Calculated properties

Formula, Space group, System, Method, Remark, Defect formation enthalpy ΔHf [eV]
C6NbTa2Ti2V, Amm2, "neutral vacant carbon site (site 5 of 6), 24 atoms per supercell, pure elements as reference", r²SCAN, -, 0.76
D022 vanadium trialuminide, -, "neutral antisite aluminum on the vanadium sublattice, V-rich environment, 36 atoms per supercell", PBE, -, 2.66
GeSi4, R3m, "neutral Si vacancy (site 1 of 8), 40-atom cell, Si-rich", PET-OMat-S (machine-learned potential), -, 3.19
Ga2S2Te, I41md, "neutral Ga interstitial, 30-atom cell, from the pure elements", MACE-MPA-0 (machine-learned potential), -, 1.21
AlAs6Ga5, Pm, "neutral lithium at an interstitial site, 24 atoms per supercell, pure elements as reference", r²SCAN, doubtful, 0.42
δ-hafnium nitride, -, "neutral oxygen at an interstitial site, N-rich environment, 32 atoms per supercell", PBE, doubtful, -0.28
S5SeSn3, P3m1, "neutral vacant sulfur site (site 2 of 5), 36 atoms per supercell, pure elements as reference", PET-OMat-S+D3(BJ) (machine-learned potential), -, 1.86
MgAg2Al, Fm-3m, "neutral Ag vacancy, 32-atom cell, from the pure elements", PBE, doubtful, 0.40
Si2N2O, Cmc21, "neutral Si vacancy, 30-atom cell, from the pure elements", SevenNet-0 (machine-learned potential), -, 12.65
ordered Zr0.5Ti0.5N, R-3m, "neutral vacant nitrogen site, 28 atoms per supercell, pure elements as reference", LDA, doubtful: it includes the strain energy of another functional's geometry, 3.50
AuCu3-type In3Sc, Pm-3m, "neutral vacant scandium site, In-rich environment, 32 atoms per supercell", r²SCAN, doubtful: it includes the strain energy of another functional's geometry, 0.02
GaAl5P6, P3m1, "neutral Al-on-P antisite (site 5 of 6), 36-atom cell, from the pure elements", r²SCAN, doubtful: it includes the strain energy of another functional's geometry, 3.75